DFT results

zircon (ZrSiO4), titanium at the silicon position (Ti_Si) / DFT-r2SCAN (remark: this charge state isn't settled) / local moment on the Ti atom (charge -1, in its PAW sphere): 0.70 μB